HSE06 on r2SCAN geometries run on a-Ga-Zn-O (cation ratio Ga:Zn = 1:1), Zn atom (neighbours O at 1.93, 1.99, 2.01, 2.15 and 2.17 Å; nearest metal Zn at 2.76 Å; 2.98 Å from the defect) at an O vacancy holding one H (charge 0; as H on metal; the missing O was bonded to 3 Ga; nearest metals Ga at 1.8 Å, Ga at 1.9 Å, Ga at 2.3 Å, Zn at 3.1 Å and Zn at 3.2 Å) (remark: not checked against measurements; a learned potential made the glass; the isotropic part lacks core polarization; this form is never the stable one in HSE06) finished: ⁶⁷Zn Fermi contact coupling constant = 10.3 MHz, principal value of A(⁶⁷Zn) with the smallest magnitude = 9.4 MHz, ⁶⁷Zn hyperfine principal value (intermediate in magnitude) = 9.5 MHz, largest-magnitude principal value of the ⁶⁷Zn hyperfine tensor = 12.0 MHz
DFT-r2SCAN run on low-density non-crystalline InGaZnO4 (mass density 4.75 g/cm³), Zn atom (neighbours O at 1.86, 1.95, 1.99 and 2.15 Å; nearest metal In at 2.77 Å; 4.16 Å from the defect) at an O vacancy holding one H (charge 0; as H on metal; the missing O was bonded to 2 In and 1 Ga; nearest metals Ga at 1.7 Å, In at 1.9 Å, Ga at 3.3 Å, In at 3.4 Å and Zn at 3.7 Å) (remark: not checked against measurements; a learned potential made the glass; the isotropic part lacks core polarization; this form is never the stable one in HSE06) finished: ⁶⁷Zn Fermi contact coupling constant = 5.4 MHz, principal value of A(⁶⁷Zn) with the smallest magnitude = 4.9 MHz, ⁶⁷Zn hyperfine principal value (intermediate in magnitude) = 5.4 MHz, largest-magnitude principal value of the ⁶⁷Zn hyperfine tensor = 5.9 MHz